| Crystal | Case | Method | Remark | Result |
|---|---|---|---|---|
| indium zinc oxide (amorphous, 1 In per 5 Zn) | In atom (bonded to 5 O; to 6 O without the defect; 2.82 Å from the defect) at interstitial H (charge -1; as H on metal; nearest metals Zn at 1.7 Å, In at 1.9 Å, In at 2.8 Å, Zn at 2.8 Å and Zn at 2.9 Å) | LAK on r2SCAN geometries | such values missed their lab check, which had only other elements; a learned potential made the glass; usually not the lowest form at this charge | ¹¹⁵In NMR quadrupolar coupling parameter C_Q -196 MHz |
| indium zinc oxide (amorphous, 5 In per 1 Zn) | In atom (bonded to 6 O; 3.88 Å from the defect) at interstitial H (charge +1; as a hydroxyl; nearest metals In at 2.6 Å, In at 2.8 Å, In at 2.9 Å, In at 2.9 Å and In at 3.1 Å) | r²SCAN | such values missed their lab check, which had only other elements; a learned potential made the glass | ¹¹⁵In NMR quadrupolar coupling parameter C_Q 112 MHz; electric field gradient asymmetry parameter 0.86 |
| indium zinc oxide (amorphous, 2 In per 1 Zn) | In atom (bonded to 6 O and 1 H; to 6 O without the defect; 2.06 Å from the defect) at an O vacancy with one H 2.7 Å away (charge -1; as H on metal; the missing O was bonded to 3 In and 1 Zn; the metals nearest to the vacant site are In at 1.5 Å, In at 2.1 Å, Zn at 2.2 Å, In at 2.4 Å and In at 3.7 Å) | HSE06 on r2SCAN geometries | such values missed their lab check, which had only other elements; a learned potential made the glass; it may ionize in a larger cell; metals trap two of the electrons, and in HSE06 such forms are almost never as stable as charge +1 | ¹¹⁵In NMR quadrupolar coupling parameter C_Q -177 MHz |
| amorphous In-Ga-Zn-O (In:Ga:Zn = 3:1:1) | In atom (bonded to 5 O; 3.63 Å from the defect) at interstitial H (charge +1; as a hydroxyl; nearest metals Ga at 2.4 Å, In at 2.6 Å, Ga at 2.6 Å, In at 2.9 Å and In at 2.9 Å) | HSE06 on r2SCAN geometries | such values missed their lab check, which had only other elements; a learned potential made the glass | ¹¹⁵In NMR quadrupolar coupling parameter C_Q 158 MHz |
| indium gallium oxide (amorphous, 2 In per 1 Ga) | In atom (bonded to 5 O; 2.98 Å from the defect) at interstitial H (charge -1; as H on metal; nearest metals In at 1.8 Å, In at 2.0 Å, In at 3.0 Å, In at 3.4 Å and Ga at 3.5 Å) | LAK on r2SCAN geometries | such values missed their lab check, which had only other elements; a learned potential made the glass; usually not the lowest form at this charge; includes a lasting rearrangement of the glass | ¹¹⁵In NMR quadrupolar coupling parameter C_Q 216 MHz |
| amorphous In-Ga-Zn oxide (In:Ga:Zn = 5:1:3) | In atom (with a share of the trapped electrons; neighbours O at 2.12, 2.14 and 2.16 Å; nearest metal Zn at 2.54 Å; 2.86 Å from the defect) at interstitial H (charge -1; as a hydroxyl; nearest metals Zn at 2.3 Å, In at 2.6 Å, Ga at 2.8 Å, In at 2.9 Å and Zn at 3.0 Å) | LAK on r2SCAN geometries | such values missed their lab check, which had only other elements; a learned potential made the glass; it may ionize in a larger cell; metals trap two of the electrons, and in HSE06 such forms are almost never as stable as charge +1 | ¹¹⁵In NMR quadrupolar coupling parameter C_Q 319 MHz; electric field gradient asymmetry parameter 0.76 |
| amorphous In-Ga oxide (In:Ga = 3:1) | In atom (bonded to 5 O; 3.28 Å from the defect) at an O vacancy holding one H (charge +1; as H on metal; the missing O was bonded to 4 In; nearest metals In at 2.0 Å, In at 2.2 Å, In at 2.4 Å, In at 2.6 Å and In at 3.3 Å) | r²SCAN | such values missed their lab check, which had only other elements; a learned potential made the glass | ¹¹⁵In NMR quadrupolar coupling parameter C_Q -291 MHz; electric field gradient asymmetry parameter 0.51 |
| amorphous In-Ga-Zn-O (In:Ga:Zn = 4:1:1) | In atom (bonded to 4 O; 3.28 Å from the defect) at an O vacancy with one H 3.6 Å away (charge -1; as H on metal; the missing O was bonded to 2 In, 1 Ga and 1 Zn; the metals nearest to the vacant site are Zn at 1.8 Å, In at 1.8 Å, Zn at 2.5 Å, In at 2.7 Å and In at 3.5 Å) | LAK on r2SCAN geometries | such values missed their lab check, which had only other elements; a learned potential made the glass; it may ionize in a larger cell; metals trap two of the electrons, and in HSE06 such forms are almost never as stable as charge +1 | ¹¹⁵In NMR quadrupolar coupling parameter C_Q -156 MHz |
| amorphous In-Ga-Zn-O (In:Ga:Zn = 1:2:1) | In atom (bonded to 5 O at 2.05 to 2.33 Å), melt-quench model no. 6, without defects | LAK on r2SCAN geometries | such values missed their lab check, which had only other elements; a learned potential made the glass | ¹¹⁵In NMR quadrupolar coupling parameter C_Q -160 MHz |
| amorphous In-Ga-Zn-O (In:Ga:Zn = 10:1:1) | In atom (bonded to 5 O; 3.54 Å from the defect) (the higher in coupling of 2 such) at an O vacancy (charge 0; the missing O was bonded to 3 In and 1 Ga; nearest metals Ga at 1.7 Å, In at 1.9 Å, In at 2.4 Å, In at 2.9 Å and In at 3.5 Å) | HSE06 on r2SCAN geometries | such values missed their lab check, which had only other elements; a learned potential made the glass | ¹¹⁵In NMR quadrupolar coupling parameter C_Q -162 MHz |
| amorphous In-Ga-Zn-O (In:Ga:Zn = 3:2:1) | In atom (bonded to 6 O; 3.78 Å from the defect) at interstitial H (charge -1; as H on metal; nearest metals In at 1.8 Å, In at 2.2 Å, Ga at 3.0 Å, Zn at 3.6 Å and In at 3.7 Å) | r²SCAN | such values missed their lab check, which had only other elements; a learned potential made the glass; usually not the lowest form at this charge; includes a lasting rearrangement of the glass | ¹¹⁵In NMR quadrupolar coupling parameter C_Q -325 MHz; electric field gradient asymmetry parameter 0.32 |
| indium gallium oxide (amorphous, 1 In per 2 Ga) | In atom (bonded to 5 O at 2.11 to 2.18 Å), melt-quench model no. 8, without defects | LAK on r2SCAN geometries | such values missed their lab check, which had only other elements; a learned potential made the glass | ¹¹⁵In NMR quadrupolar coupling parameter C_Q 256 MHz |
| indium zinc oxide (amorphous, 1 In per 2 Zn) | In atom (bonded to 6 O; 3.96 Å from the defect) at an O vacancy (charge +2; the missing O was bonded to 2 In and 2 Zn; nearest metals Zn at 2.2 Å, Zn at 2.7 Å, In at 2.8 Å, In at 3.0 Å and Zn at 3.1 Å) | r²SCAN | such values missed their lab check, which had only other elements; a learned potential made the glass | ¹¹⁵In NMR quadrupolar coupling parameter C_Q 149 MHz; electric field gradient asymmetry parameter 0.56 |
| indium gallium oxide (amorphous, 1 In per 1 Ga) | In atom (bonded to 6 O; 3.56 Å from the defect) at an O vacancy holding one H (charge -1; as H on metal; the missing O was bonded to 1 In and 3 Ga; nearest metals In at 1.5 Å, Ga at 1.7 Å, Ga at 2.1 Å, Ga at 2.7 Å and Ga at 3.0 Å) | r²SCAN | such values missed their lab check, which had only other elements; a learned potential made the glass; metals trap two of the electrons, and in HSE06 such forms are almost never as stable as charge +1; includes a lasting rearrangement of the glass | ¹¹⁵In NMR quadrupolar coupling parameter C_Q 172 MHz; electric field gradient asymmetry parameter 0.68 |
| amorphous-phase InGaZnO₄ | In atom (with a share of the trapped electrons; neighbours O at 2.17, 2.18, 2.23 and 2.28 Å; nearest metal In at 2.90 Å; 1.86 Å from the defect) at an O vacancy holding one H (charge -1; as H on metal; the missing O was bonded to 2 In and 1 Zn; nearest metals In at 1.8 Å, In at 1.9 Å, Zn at 2.2 Å, Ga at 2.8 Å and Ga at 3.0 Å) | LAK on r2SCAN geometries | such values missed their lab check, which had only other elements; a learned potential made the glass; the structure isn't a minimum in HSE06; it may ionize in a larger cell; metals trap two of the electrons, and in HSE06 such forms are almost never as stable as charge +1 | ¹¹⁵In NMR quadrupolar coupling parameter C_Q 310 MHz; electric field gradient asymmetry parameter 0.53 |
| amorphous In-Ga-Zn-O (In:Ga:Zn = 5:1:6) | In atom (with a share of the trapped electrons; neighbours O at 2.05, 2.18 and 2.18 Å; nearest metal In at 2.89 Å; 1.56 Å from the defect) at an O vacancy (charge 0; the missing O was bonded to 2 In and 2 Zn; nearest metals In at 1.6 Å, In at 1.9 Å, Zn at 2.3 Å, Zn at 2.7 Å and Zn at 2.9 Å) | r²SCAN | such values missed their lab check, which had only other elements; a learned potential made the glass | ¹¹⁵In NMR quadrupolar coupling parameter C_Q -377 MHz; electric field gradient asymmetry parameter 0.64 |
| amorphous In-Zn oxide (In:Zn = 1:3) | In atom (bonded to 4 O and 1 H; to 5 O without the defect; 2.09 Å from the defect) at an O vacancy holding one H (charge +1; as H on metal; the missing O was bonded to 3 In and 1 Zn; nearest metals In at 2.0 Å, In at 2.3 Å, Zn at 2.6 Å, In at 2.7 Å and In at 3.6 Å) | LAK on r2SCAN geometries | such values missed their lab check, which had only other elements; a learned potential made the glass | ¹¹⁵In NMR quadrupolar coupling parameter C_Q 367 MHz |
| indium zinc oxide (amorphous, 1 In per 1 Zn) | In atom (bonded to 5 O; 3.33 Å from the defect) at an O vacancy holding two H (charge 0; as two H on metals; the missing O was bonded to 3 In; nearest metals In at 1.9 Å, In at 2.3 Å, In at 2.4 Å, Zn at 3.2 Å and Zn at 3.3 Å) | HSE06 on r2SCAN geometries | such values missed their lab check, which had only other elements; a learned potential made the glass; includes a lasting rearrangement of the glass | ¹¹⁵In NMR quadrupolar coupling parameter C_Q 164 MHz |
| amorphous In-Ga oxide (In:Ga = 1:5) | In atom (bonded to 6 O; 3.85 Å from the defect) at an O vacancy (charge +2; the missing O was bonded to 3 Ga; nearest metals Ga at 2.1 Å, Ga at 2.3 Å, Ga at 2.7 Å, Ga at 2.7 Å and Ga at 3.8 Å) | r²SCAN | such values missed their lab check, which had only other elements; a learned potential made the glass | ¹¹⁵In NMR quadrupolar coupling parameter C_Q -230 MHz; electric field gradient asymmetry parameter 0.21 |
| amorphous In-Ga-Zn-O (In:Ga:Zn = 2:1:2) | In atom (bonded to 4 O; 3.52 Å from the defect) at interstitial H (charge -1; as a hydroxyl; nearest metals Zn at 2.6 Å, Zn at 2.7 Å, In at 2.7 Å, Ga at 3.0 Å and Zn at 3.2 Å) | LAK on r2SCAN geometries | such values missed their lab check, which had only other elements; a learned potential made the glass; it may ionize in a larger cell; metals trap two of the electrons, and in HSE06 such forms are almost never as stable as charge +1; includes a lasting rearrangement of the glass | ¹¹⁵In NMR quadrupolar coupling parameter C_Q -325 MHz |
| amorphous In-Ga-Zn-O (In:Ga:Zn = 2:3:1) | In atom (bonded to 6 O; 2.82 Å from the defect) at an O vacancy holding two H (charge +2; as one H on metal and a hydroxyl; the missing O was bonded to 2 In and 1 Ga; nearest metals Ga at 1.8 Å, In at 2.1 Å, In at 2.5 Å, Ga at 2.9 Å and Zn at 3.1 Å) | r²SCAN | such values missed their lab check, which had only other elements; a learned potential made the glass | ¹¹⁵In NMR quadrupolar coupling parameter C_Q 213 MHz; electric field gradient asymmetry parameter 0.89 |